Calculated properties

Cu2Ge3O8 (#12)
functional: r2SCAN shifted to the HSE06 gap
refractive index at 11° from [001] at a wavelength of 589 nm: 1.85
principal refractive index at 589 nm (22° from a): 1.97
refractive index at 589 nm in a direction 5° from the b axis: 2.01

Rb2NaInP2 (#72)
functional: r2SCAN+rVV10 shifted to the HSE06 gap
real part of the refractive index for E ∥ a at 589 nm: 2.87
nb(589 nm): 2.93
refractive index at 589 nm for light polarized along c: 3.09